Computed values

Q: What does r2SCAN give for a (110) film of GaN (about 8 Å thick, with Sc for the outermost Ga)?
A: The electron affinity is 2.17 eV.

Task: estimate the r2SCAN result for a neutral niobium vacancy (next to 12 Co and 4 Nb) in trigonal ordered Ta0.25Nb0.75Co2 in P3m1, no. 156 (vs. pure elements, 36 atoms/cell).
Answer: defect formation energy 2.26 eV

Q: What does PBEsol give for a neutral interstitial nitrogen atom in trigonal Ti3Ta3C4Si2 in P-3m1, no. 164 (vs. pure elements, 48 atoms/cell)?
A: The defect formation energy is -1.20 eV.

Task: estimate the PBEsol+DMFT result for orthorhombic CrCoNiPt in Pmmm, no. 47.
Answer: calculated band gap 0.00 eV